DFT results

- near-interface V_Si at SiO2/4H-SiC(1-100), interface 1, 5.5 Å deep in SiC (4H polytype), site with C coordination number 4: HSE06 (remark: one site in one model; the defect moves or rebonds away from this site; this method missed its lab check) Fermi contact term of the C-13 hyperfine interaction on the highest-spin-density atom, charge state +1 124.0 MHz